formula & symmetry & case & functional & result \\
\hline
ordered InTe$_{0.5}$Se$_{0.5}$ & - & 2D sheet, strained -1% along both in-plane axes & DFT (LDA) & hole eff. mass (directional harmonic avg.) 0.920 m₀; strain energy 1.206 meV/atom; average in-plane stress (tensile positive) -0.339 N/m \\
Ga$_{5}$N$_{4}$Sb & I$\bar{4}$m2 & - & PET-OMAD-S (machine-learned potential) & C11 206.0 GPa; C12 41.06 GPa; C13 77.51 GPa; C33 179.9 GPa; C44 -2.97 GPa \\
NiTi$_{2}$ & Fm$\bar{3}$m & - & RPBE & lowest zone-centre optic mode frequency (negative when imaginary) 215.6 1/cm \\
NaBiZr2O6 & P4mm & on the lattice of NaBiTi2O6 & DFT-HSE06 & computed E$_{g}$ (direct) 4.350 eV \\